Computed values

Calculations on SiH3CH3/Si-covered δ-Ni2Si(100) (b < a < c, Ni-terminated, 13.4 Si/nm²) (simulation cell of 1.05 nm² in the surface plane) with rev-vdW-DF2 yield a C–H bond length in the adsorbate of 1.10 Å, a C–Si bond length in the adsorbate of 1.88 Å and a longest intra-adsorbate Si-H bond length of 1.50 Å.